## InPbTe2 in R-3m
PET-OMAD-S (machine-learned potential) results
ΔE_f: -0.32 eV/atom

## W3Ni in No. 221
optB88-vdW results
remark: doubtful: it includes the strain energy of another functional's geometry
ΔE_f: 0.18 eV/atom

## Sc2TiSiO7 in Cm
LDA results
ΔE_f: -3.61 eV/atom

## GaAl3As3Sb in No. 8
MACE-MPA-0+D3(BJ) (machine-learned potential) results
ΔE_f: -0.31 eV/atom

## Ir2RhAl3 in No. 164
MACE-MPA-0 (machine-learned potential) results
ΔE_f: -1.01 eV/atom

## Pb2SnSeTe2 in No. 44
revTPSS results
remark: doubtful: it includes the strain energy of another functional's geometry
ΔE_f: -0.41 eV/atom

## BaCd2Sb2 in P-3m1
PET-MAD-S 1.6 (machine-learned potential) results
ΔE_f: -0.71 eV/atom

## TiSSe in R3m
LDA results
remark: doubtful: it includes the strain energy of another functional's geometry
ΔE_f: -1.19 eV/atom

## Co4HfZrSi4 in Cmmm
PBE results
ΔE_f: -0.79 eV/atom

## Cd4TeSe3 in P-43m
PBEsol results
ΔE_f: -0.50 eV/atom

## FePb2TaO6 in No. 225
PBE results
ΔE_f: -1.75 eV/atom

## InGaSb2 in No. 31
PBE results
remark: doubtful: it includes the strain energy of another functional's geometry
ΔE_f: -0.11 eV/atom

## Sc2Al3InN6 in No. 8
PBE results
ΔE_f: -1.03 eV/atom

## Ti3CN2 in Cmmm
PET-MAD-S 1.6 (machine-learned potential) results
ΔE_f: -1.71 eV/atom

## NbWS4 in No. 8, 2D slab, 1 layer
PBE results
remark: doubtful: it includes the strain energy of another functional's geometry
ΔE_f: -0.93 eV/atom

## TiPdSi2 in No. 31
PBE results
remark: doubtful: it includes the strain energy of another functional's geometry
ΔE_f: -0.51 eV/atom

## GdAlO3 in R-3c
PBE results
ΔE_f: -3.27 eV/atom
measured: GdAlO3 (perovskite, Pnma): formation enthalpy -1785 kJ/mol (298 K)

## Pb4O2SeTe in P2/m
PBE results
ΔE_f: -0.59 eV/atom

## Ni2GeSi in No. 31
AM05 results
remark: doubtful: it includes the strain energy of another functional's geometry
ΔE_f: -0.45 eV/atom

## In2Al3B3N8 in No. 6
WC results
remark: doubtful: it includes the strain energy of another functional's geometry
ΔE_f: -0.75 eV/atom

## YSc4N5 in No. 87
r²SCAN results
ΔE_f: -2.13 eV/atom

## Ba2YScSe5 in Cmc21
PET-MAD-S 1.6 (machine-learned potential) results
ΔE_f: -2.25 eV/atom

## InGa4AlSb6 in No. 6
LDA results
ΔE_f: -0.10 eV/atom

## YInHf2O7 in C2
SevenNet-0 (machine-learned potential) results
ΔE_f: -3.05 eV/atom